[r²SCAN+rVV10] amorphous HfO2 with 6.7 OH per nm², reaction O-H* + HfCpCl3 → O-HfCl3* + CpH (HfCpCl3 = trichloro(cyclopentadienyl)hafnium) at a full inhibitor layer of bis(dimethylamino)dimethylsilane (bound by SiMe2(NMe2)2 + H* → SiC4H12N* + C2H7N; 1.7 per nm²), less one molecule per cell,, 1.19 nm² cell (remark: an unconfirmed saddle; one patch of a glass that a learned potential made; other bonds change too): H–C distance between the reacting atoms in the transition state = 2.98 Å, Hf–O distance between the reacting atoms in the transition state = 2.90 Å, O–H distance between the reacting atoms in the transition state = 0.96 Å, reacting Hf-C distance at the transition state, shortest of 5 = 2.54 Å, longest reacting Hf–C bond distance in the transition-state structure, of 5 = 2.57 Å
[r²SCAN+rVV10] model SiOCH: methylated a-SiO₂, 2.8 Si-CH₃ nm⁻², 1.4 OH nm⁻², reaction O-H* + Ru(tmm)(CO)3 → O-Ru(CO)3(tmm·H)* (Ru(tmm)(CO)3 = tricarbonyl(trimethylenemethane)ruthenium) at a full inhibitor layer of butyltrihydroxysilane (bound by Si(nBu)(OH)3 → SiC4H11O3* + H*; 2.8 per nm²), less one molecule per cell,, 1.45 nm² supercell (remark: a surface atom is drawn up, over an unknown barrier; an unconfirmed saddle; one patch of a glass that a learned potential made; the slab may have a lower form): H–C distance between the reacting atoms in the transition state = 1.91 Å, Ru–O distance between the reacting atoms in the transition state = 2.76 Å, O–H distance between the reacting atoms in the transition state = 0.98 Å, Ru–C distance between the reacting atoms in the transition state = 3.12 Å
[r²SCAN+rVV10] amorphous Si3N4 with 4.3 NH2 and 4.3 NH per nm², reaction N-H* + Ru(EtCp)2 → N-Ru(EtCp)* + EtCpH (Ru(EtCp)2 = bis(ethylcyclopentadienyl)ruthenium) at a full inhibitor layer of butanal (bound by butanal → C4H8O*; 0.9 per nm²), 1.16 nm² cell (remark: one patch of a glass that a learned potential made; the slab has a lower form): H–C distance between the reacting atoms in the transition state = 1.28 Å, Ru–N distance between the reacting atoms in the transition state = 2.13 Å, N–H distance between the reacting atoms in the transition state = 1.47 Å, reacting Ru-C distance at the transition state, shortest of 5 = 2.16 Å, longest reacting Ru–C bond distance in the transition-state structure, of 5 = 3.21 Å
[r²SCAN+rVV10] amorphous TiO2 with 4.1 OH per nm², reaction [C4H9O3P]H* + Ru(EtCp)2 → [C4H9O3P]Ru(EtCp)* + EtCpH (Ru(EtCp)2 = bis(ethylcyclopentadienyl)ruthenium) at a full inhibitor layer of butylphosphonic acid (bound by BuPO3H2 + OH* → PC4H10O3* + H2O; 3.4 per nm²), 1.46 nm² cell (remark: one patch of a glass that a learned potential made): H–C distance between the reacting atoms in the transition state = 1.40 Å, Ru–O distance between the reacting atoms in the transition state = 2.13 Å, O–H distance between the reacting atoms in the transition state = 1.21 Å, reacting Ru-C distance at the transition state, shortest of 5 = 2.30 Å, longest reacting Ru–C bond distance in the transition-state structure, of 5 = 3.47 Å